Calculated properties

* amorphous SiO₂ slab bearing 4.1 OH per square nanometer of surface, band of the bend of OH bonded to Si (the 2nd highest in wavenumber of 3 such; one mode per cell) at the reacting site before the step O-H* + SiMe3(OMe) → O-SiMe2(OMe)* + CH4, 1.5 nm² surface cell: rev-vdW-DF2 (remark: not checked against measurements; one small patch, and a learned potential made the glass) out-of-plane IR intensity per cell 0.2 km/mol
* zinc blende cadmium(II) telluride (F-43m, No. 216), Na–vacancy complex (Na_Cd–V_Te), charge -1, atom: Cd with 1 Cd at 2.87 Å, 3 Te at 2.95 to 3.15 Å and 1 Na at 3.53 Å, 2.1 Å from the defect: PBEsol ΔSCF on r2SCAN geometries (remark: such values missed their lab check, which had only other elements) Cd 3d core-level shift relative to the perfect crystal -0.36 eV
* interstitial hydrogen near the interface between HfO₂ and Si(001), 0.1 Å into the amorphous HfO2 from interface 2, the lower (001) face of Si against HfO2, bonded to 1 O at charge +1, bonded to 1 H at charge -1, Fermi level at the VBM of Si, against H2 molecules: HSE06 (remark: one site in one model; the defect moves or rebonds away from this site; its depth differs with its charge; not checked against measurements) formation energy of the defect with charge q = -1 1.30 eV
* adsorbed Ir monomer at a type-B step (triangular microfacet) on Os(0001): RPBE energy at the lower step edge relative to the terrace -0.576 eV
* single adatom of Cu on Ta(110) with one quarter of its top-layer sites taken by Cr: PBEsol (remark: the same calculation in r2SCAN+rVV10 missed its lab check on metal adatoms; the added element's arrangement is assumed) atomic adsorption energy with respect to the isolated atom (negative means binding) -4.092 eV
* Mo at the Ir(111)/TiN(111) coincidence interface with Ti-terminated TiN, one solute per 1.02 nm² of interface, lattice-matched at 16:13 surface cells with a 13.9° twist, mismatch strain of 0.8% and 0.8% taken up by TiN: PBEsol (remark: the same calculation in r2SCAN missed its lab check; an idealized interface, with no sites tried inside the TiN; the conductor would break within itself first) Rice-Wang change in work of separation per solute atom, solute on the TiN fracture surface (negative if embrittling) 3.29 eV
* an O vacancy with added 2 F near the interface of amorphous HfO2 on amorphous Al2O3, 0.1 Å into the amorphous Al2O3 from interface 1: TASK (remark: one site in one model; includes a wider rearrangement of the stack; involves a charge at which the stack's own anions bond to each other; its depth differs with its charge; the same calculation in HSE06 missed its lab check) (+2/0) charge transition level above the VBM of amorphous HfO₂ 0.39 eV
* a-In-Zn-O (cation ratio In:Zn = 5:1), In atom (bonded to 5 O at 2.07 to 2.32 Å), melt-quench model no. 6, without defects: r2SCAN with semicore states (remark: such values missed their lab check, which had only other elements; a learned potential made the glass) ¹¹⁵In C_Q -270 MHz